Within hybrid DFT (HSE06), substitutional Cl at the O site in amorphous InGaZnO4 quenched at 270 K/ps (at an O site originally bonded to Zn at 1.87 Å, Zn at 1.98 Å, In at 2.08 Å, In at 2.22 Å) (remark: a learned potential made the glass; not checked against measurements; one site in one model; includes a lasting rearrangement of the glass) is found to have a Fermi level, counted upwards from the conduction band minimum, at which the ion takes two electrons and parts into a neutral O vacancy and a distant ion (charge +1) of 0.52 eV.